First-principles data

Ru–acac bond cleavage on Ru(0001) (Ru(acac)(CO)2* → Ru(CO)2* + acac*) (acac: acetylacetonate) was studied in rev-vdW-DF2 (remark: this method missed its lab check), where its barrier height from the adsorbed reactant to the transition state equals 0.94 eV.
Within RPBE//rev-vdW-DF2, Ir(CH2CHCH)(CO)3 dissociation into Ir(CO)3 and CH2CHCH on the Si-terminated (011) surface of IrSi (lattice axes b < a < c) (remark: a lower path, on which other bonds change too, may exist) is found to have a barrier height from the adsorbed reactant to the transition state of 0.92 eV.
AlH(CH3)2* → Al(CH3)2* + H* on the Al-terminated RuAl(100) surface was studied in rev-vdW-DF2 (remark: this method missed its lab check), where its barrier height from the adsorbed reactant to the transition state equals 1.08 eV and its ETS − E(gas-phase reactant) equals -0.91 eV.
C2H4* dissociation to CH2CH* and H* on the Al/Sc-terminated Al3Sc(111) surface at a preadsorbed N coverage of 13.8 nm⁻² (1.16 nm² cell) was studied in r2SCAN+rVV10//rev-vdW-DF2 (remark: the same calculation in rev-vdW-DF2 missed its lab check on clean surfaces' barriers; the surface itself rearranges; the layer rearranges into a lower form than its reference; the layer has a lower arrangement that the search missed; the barrier may be too high, as the path starts above the reactants' lowest state; counts from the reactant's rearranged layer; the top may be too high, as its layer is in a higher form than the reactant's; the layer is metastable), where its barrier height from the adsorbed reactant to the transition state equals 2.05 eV.
Within RPBE//rev-vdW-DF2, SiFN(CH3)2* dissociation to N(CH3)2* and SiF* on the silicon-terminated (021) surface of C49-phase TiSi2 (a < c < b setting) is found to have a barrier height from the adsorbed reactant to the transition state of 0.16 eV.
Within r2SCAN+rVV10//rev-vdW-DF2, the reaction MoHCp(CO)2* → MoCp(CO)2* + H* on Mo(110) (remark: the same calculation in rev-vdW-DF2 missed its lab check) is found to have a barrier height from the adsorbed reactant to the transition state of 0.08 eV.
the decomposition of surface-bound SiI3N(CH3)2 to surface-bound N(CH3)2 and SiI3 on silicon-terminated TaSi2(10-12) was studied in RPBE//rev-vdW-DF2 (remark: only an estimate, as no saddle converged; further bonds break past the saddle; the reactant is unbound in this method, so this means little), where its barrier height from the adsorbed reactant to the transition state equals 0.22 eV.
Within rev-vdW-DF2, the reaction Al(CH3)F* → AlF* + CH3* on Al/Ni-terminated NiAl(110) (remark: this method missed its lab check) is found to have a barrier height from the adsorbed reactant to the transition state of 0.91 eV.